Simulation summary

crystal, symmetry, case, method, remark, result, experiment
free-standing 2H-MoS2 monolayer with an adsorbed B atom, -, -, HSE06, such values missed their lab check, (+/2+) CTL above the VBM -0.25 eV; (+/2+) CTL below the CBM 2.47 eV; vacuum-referenced (+2/+1) charge transition level -6.63 eV, -
wurtzite gallium nitride, -, Si in an interstitial position (Si_i), DD-RSH-CAM, a lower state may be missing; this method missed its lab check, (2+/4+) CTL above the VBM 2.06 eV; (2+/4+) CTL below the CBM 1.57 eV; (0/2+) CTL above the VBM 3.33 eV; (0/2+) CTL below the CBM 0.30 eV, -
monoclinic hafnium oxide, P2_1/c, Hf-site C (C_Hf), HSE06, the host's gap may be too narrow, (0/+) CTL above the VBM 0.73 eV; donor ionization energy (0/+) 4.96 eV; (2−/0) CTL above the VBM 4.40 eV; (2−/0) CTL below the CBM 1.28 eV; (4−/2−) CTL above the VBM 5.01 eV; (4−/2−) CTL below the CBM 0.67 eV, -
HZO, Pc, "C–Al complex (C_O–Al_Zr), atomically ordered alloy, global-minimum geometry for each charge state q", DD-r²SCAN, the pair may not be bound; its two charges lie on unlike sites or axes; not checked against measurements, (3−/0) CTL above the VBM 4.05 eV; pressure derivative of the (0/-3) level position above the valence-band maximum 8 meV/GPa; linear pressure coefficient of E_CBM − ε(0/-3) 6 meV/GPa, -
4H-silicon carbide, P6_3mc, "Si-site Mn (Mn_Si), hexagonal Si site, spin moment 4 μB in charge state -1 and 5 μB in charge state -2", DD-r²SCAN, -, (2−/−) CTL above the VBM 2.24 eV; (2−/−) CTL below the CBM 1.27 eV, -
α-tin monoxide, P4/nmm, O-site Cl (Cl_O), HSE06 + a hydrogenic model with r²SCAN's band mass, an unsure finite-size correction; this method missed its lab check, (0/+) CTL above the VBM 0.33 eV; donor ionization energy (0/+) 0.01 eV, -
tantalum(V) nitride, Cmcm, "Ta-site Ti (Ti_Ta), Wyckoff 4c, CN = 6 (N), d_avg = 2.08 Å", r²SCAN with HSE06 band edges, less sure for a partly filled d or f shell; this method missed its lab check, (−/3+) CTL above the VBM 0.85 eV; (−/3+) CTL below the CBM 1.42 eV, -
beta-Si3N4, P63/m, "O on N's site, in its lowest form at each charge", DD-r²SCAN, a doubtful state; not checked against measurements, (−/+) CTL above the VBM 4.59 eV; pressure derivative of the (+1/-1) level position above the valence-band maximum 9 meV/GPa; linear pressure coefficient of E_CBM − ε(+1/-1) 5 meV/GPa, -
ZrO2, P42/nmc, interstitial Cr, G₀W₀@r²SCAN + r²SCAN relaxation energies, a lower state may be missing; less sure for a partly filled d or f shell; the host's gap may be too narrow; not converged with the cell's size; not checked against measurements, (0/+) CTL above the VBM 4.71 eV, -
tetragonal PbTiO3, P4mm, interstitial Cu, HSE06, a lower state may be missing; less sure for a partly filled d or f shell; the host's gap is unsure; this method missed its lab check, (+/2+) CTL above the VBM 1.79 eV; (+/2+) CTL below the CBM 1.36 eV, -
vacancy of Mo in free-standing monolayer MoSSe (Janus 2H), -, -, HSE06, such values missed their lab check, (0/+) CTL above the VBM 0.15 eV; donor ionization energy (0/+) 1.95 eV; vacuum-referenced (+1/0) charge transition level -5.91 eV; acceptor ionization energy (−/0) 1.09 eV; (−/0) CTL below the CBM 1.01 eV; vacuum-referenced (0/-1) charge transition level -4.97 eV, -
Ga_Sn point defect in suspended monolayer 1T-SnS2, -, -, HSE06, such values missed their lab check, (−/+) CTL above the VBM 1.13 eV; (−/+) CTL below the CBM 1.39 eV; vacuum-referenced (+1/-1) charge transition level -6.31 eV, -
hafnium silicate, I4_1/amd, O-site F (F_O), r²SCAN with HSE06 band edges, the host's gap may be too narrow; the carriers probably lie mostly on the host's atoms; this method missed its lab check, (−/+) CTL above the VBM 5.41 eV; (−/+) CTL below the CBM 1.84 eV, -
substitutional N at the O site in low-density amorphous InGaZnO4 (ρ = 5.24 g/cm³), -, "on a fourfold-coordinated O site with Zn (2.02, 2.04 Å) and In (2.22, 2.23 Å) neighbors in the defect-free host", r2SCAN, "a learned potential made the glass; not checked against measurements, and a related check on crystals missed; one site in one model; includes a lasting rearrangement of the glass", (−/+) CTL above the VBM 0.76 eV, -
an adatom of Pd on free-standing monolayer InSe, -, -, dielectric-dependent range-separated hybrid r²SCAN, a charge is only barely stable; such values missed their lab check, acceptor ionization energy (−/0) 3.11 eV; (−/0) CTL below the CBM 0.07 eV; vacuum-referenced (0/-1) charge transition level -3.83 eV, -
diamond cubic silicon, Fd-3m, "N–Ge complex (N_Si–Ge_Si), most stable geometry for each charge state", HSE06, -, (0/+) CTL above the VBM 0.33 eV; pressure derivative of the (+1/0) level position above the valence-band maximum 31 meV/GPa; linear pressure coefficient of E_CBM − ε(+1/0) -49 meV/GPa, -
excess Ag atom in non-crystalline SiO2, -, "ensemble mean over amorphous models, lowest-energy site in each", DD-PBE0 on r²SCAN geometries, not checked against measurements; a learned potential made the glass, (0/+) CTL above the VBM 6.99 eV; acceptor ionization energy (−/0) 8.35 eV, -
excess Cu atom in non-crystalline InGaZnO4, -, "ensemble mean over amorphous models, lowest-energy site in each", DD-PBE0 on r²SCAN geometries, not checked against measurements; a learned potential made the glass, (+/2+) CTL above the VBM 2.50 eV, -
B-tantalum pentoxide, -, Ta-site Pb (Pb_Ta), HSE06, "spin-orbit coupling matters here, and is left out; the carriers may be the host's own; a charge may not be stable; the host's gap is unsure; not checked against measurements", (0/+) CTL above the VBM 0.68 eV; donor ionization energy (0/+) 4.08 eV, -
2H-tungsten diselenide, P6_3/mmc, W-site Au (Au_W), r²SCAN+rVV10 with HSE06 band edges, "spin-orbit coupling matters here, and is left out; less sure for a partly filled d or f shell; a charge may not be stable", (2−/−) CTL above the VBM 1.24 eV; (2−/−) CTL below the CBM 0.26 eV, -
diamond-cubic Ge, Fd-3m, Mg on Ge's site, HSE06, "an unsure finite-size correction; spin-orbit coupling matters here, and is left out; may be too deep; a charge may not be stable; this method missed its lab check", acceptor ionization energy (−/0) 0.18 eV; (−/0) CTL below the CBM 0.57 eV; (2−/−) CTL above the VBM 0.41 eV; (2−/−) CTL below the CBM 0.35 eV, "Ge (Fd-3m): defect level above the valence band = 35.83 meV (for Mg, neutral acceptor, ground state, derived from excitation line positions, infrared excitation spectrum), defect level above the valence band = 35.85 meV (for Mg, neutral double acceptor, optical absorption and/or photoconductivity)"
beta-Ga2O3, C2/m, "Hg on Ga's site, in its lowest form at each charge", DD-r²SCAN, not checked against measurements, acceptor ionization energy (−/0) 2.27 eV; pressure derivative of the (0/-1) level position above the valence-band maximum 16 meV/GPa; linear pressure coefficient of E_CBM − ε(0/-1) 29 meV/GPa, -
rutile magnesium fluoride, P4_2/mnm, Mg-site Si (Si_Mg), r²SCAN with HSE06 band edges, an unsure finite-size correction; the host's gap may be too narrow, (0/2+) CTL above the VBM 6.53 eV; (0/2+) CTL below the CBM 2.93 eV, -
free-standing 2H-MoSe2 monolayer with an adsorbed Al atom, -, -, rev-vdW-DF2, such values missed their lab check, acceptor ionization energy (−/0) 1.77 eV; (−/0) CTL below the CBM -0.27 eV; vacuum-referenced (0/-1) charge transition level -3.77 eV, -